Calculated properties

Within r²SCAN+rVV10, polar orthorhombic (Pca21) HfO$_2$ with Al on 12.5% of the cation sites and Mo on 6.25% of the cation sites (stress-free, one quasi-random Hf26Al4Mo2O64 cell) is found to have an average Z*$_{Born}$(Al) of 3.44 e, an average Z*$_{Born}$(Hf) of 5.21 e, an average Z*$_{Born}$(Mo) of 6.22 e and an average Z*$_{Born}$(O) of -2.52 e.
Al–Gd co-doped polar o-phase Hf$_{0.5}$Zr$_{0.5}$O$_2$ (Pca2_1) with Al on 3.12% and Gd on 3.12% of cation sites, compensated by vacancies on 1.56% of O sites (stress-free, one quasi-random Hf15Zr15AlGdO63 cell) was studied in r²SCAN+rVV10, where its average Z*$_{Born}$(Al) equals 3.09 e, its average Z*$_{Born}$(Hf) equals 5.21 e, its average Z*$_{Born}$(Zr) equals 5.29 e, its average Z*$_{Born}$(Gd) equals 4.04 e and its average Z*$_{Born}$(O) equals -2.61 e.